First-principles data

the reaction Ru(cymene)(chd)* → Ru(chd)* + cymene* on Ru(10-15) precovered with 5.9 NH per nm² (1.69 nm² cell, chd: 1,3-cyclohexadiene, cymene: p-cymene) was studied in optB88-vdW//rev-vdW-DF2 (remark: the same calculation in rev-vdW-DF2 missed its lab check on clean surfaces' barriers; the barrier may be far too high, as the path may not begin at the reactant's lowest pose; the layer rearranges into a higher form than its reference, and a lower one may exist; the search may have missed a lower arrangement of the layer), where its transition-state energy referenced to the vapour-phase reactant equals -1.26 eV.